Computed values

PBE0+SOC gives RbIn4I5 (space group I4/m) (+0.75% biaxial strain in the (001) plane) a volume of 45.6 Å³/atom.

optB88-vdW predicts that IrTaGe (space group P-6m2) (cell parameters taken from HfIrGe) has a density of states N(E) averaged over approximately EF ± 0.2 eV of 0.278 states/eV per atom and a Fermi velocity averaged over the Fermi surface of 3.906 10⁵ m/s.

DFT-LDA predicts that AlPd2 (space group Cmc21) has a density of states N(E) averaged over approximately EF ± 0.2 eV of 0.324 states/eV per atom.

PET-OMat-S (machine-learned potential) predicts that B5N4As (space group Imm2) (remark: without LO-TO splitting) has a highest optical phonon frequency at Γ of 1082 cm⁻¹.

GGA-PBEsol predicts that Bi4Rh4Se3S (space group R3) (remark: doubtful: the gap is so narrow that the bands may be inverted) has a hole effective mass (harmonic mean over directions) of 0.319 mₑ.

MS-PBEl gives Nb3Ta5 (space group P4/mmm) a density of states N(E) averaged over approximately EF ± 0.2 eV of 1.374 states/eV per atom.

RS-DDH gives Y2ScInN4 (space group Cmmm) (-2% uniaxial strain along [010]) a theoretical smallest direct gap of 1.546 eV.

GGA-PBEsol predicts that In2BaSe2Te2 (space group Cccm) (remark: doubtful) has a CBM effective mass of 0.34 mₑ.

DD-r2SCANH gives Sn2Ge3S2Te3 (space group Cm) (+1% uniaxial strain along [100], other dimensions held) a theoretical smallest direct gap of 0.864 eV.

r2SCAN meta-GGA predicts that CuTi2As4 (space group P-4m2) has a density of states N(E) averaged over approximately EF ± 0.2 eV of 0.323 states/eV per atom.

GGA-PBEsol predicts that TiAuAgLi2S4 (space group I222) (remark: without LO-TO splitting) has a highest optical phonon frequency at Γ of 414 cm⁻¹.

GGA-PBEsol predicts that Cd3Sn3S2Se4 (space group P-3m1) has an elastic stiffness coefficient c44 of 35.65 GPa, a ν_VRH of 0.318, a longitudinal wave velocity of the polycrystalline aggregate of 4.007 km/s, a polycrystalline transverse sound velocity of 2.068 km/s and a θD from the mean sound velocity of 241.4 K.

r2SCAN meta-GGA predicts that Pb4SSe2Te (space group P2/m) (+1.6% biaxial strain in the (001) plane) has a softest optical mode frequency at q = 0 (negative if unstable) of -62.65 cm⁻¹.

MACE-MPA-0 (machine-learned potential) predicts that GaRuAl (space group Cmcm) has a softest optical mode frequency at q = 0 (negative if unstable) of 114.0 cm⁻¹.

r2SCAN+rVV10 gives Zn2Pb3S5 (space group R3m) a hole effective mass (harmonic mean over directions) of 0.716 mₑ.

DFT-LDA predicts that Ru3Nb2Sc (space group P4/mmm) (cell parameters taken from YNb2Ru3) has a density of states N(E) averaged over approximately EF ± 0.2 eV of 0.850 states/eV per atom.